Task: estimate the r2SCANh result for BaZnO2 in P3121.
Answer: net magnetic moment 0.00 μB per atom

Task: estimate the r²SCAN result for BaPdHg2 in Cmcm, #63.
Answer: net magnetic moment 0.00 μB per atom

Task: estimate the r2SCAN+rVV10 result for TiRuP in P-62m, #189.
Answer: net magnetic moment 0.00 μB per atom

Q: What does r²SCAN give for NpCo2Si2 in I4/mmm, #139?
A: The net magnetic moment is 0.00 μB per atom.

Task: estimate the r²SCAN result for Na4CuMn5O10 in P-1, #2.
Answer: net magnetic moment 0.00 μB per atom

Task: estimate the r2SCAN+rVV10 result for BaAuTeF in Cmce, #64.
Answer: net magnetic moment 0.00 μB per atom

Task: estimate the r²SCAN result for Li3Hg in Fm-3m.
Answer: net magnetic moment 0.00 μB per atom

Q: What does HSE06 give for CaTaO2N in I212121?
A: The net magnetic moment is 0.00 μB per atom.

Task: estimate the r2SCAN+rVV10 result for Li3LuI6 in P-31m, #162.
Answer: net magnetic moment 0.00 μB per atom

Q: What does r²SCAN give for Zr2N2Se in P63/mmc, #194?
A: The net magnetic moment is 0.00 μB per atom.

Q: What does r2SCAN+rVV10 give for Cs3Ge2Cl9 in P3m1?
A: The net magnetic moment is 0.00 μB per atom.

Q: What does r2SCAN+rVV10 give for CuZn2InSe4 in I-42m?
A: The net magnetic moment is 0.00 μB per atom.

Q: What does PBE give for Lu3O4I in P4/mmm, #123?
A: The net magnetic moment is 0.00 μB per atom.

Task: estimate the r²SCAN result for Mn2SiO4 in P-42m.
Answer: net magnetic moment 0.00 μB per atom

Task: estimate the r²SCAN result for CsLu3As2Se2 in R-3m, #166.
Answer: net magnetic moment 0.00 μB per atom

Q: What does PBE give for LuZnAl in Imma, #74?
A: The net magnetic moment is 0.00 μB per atom.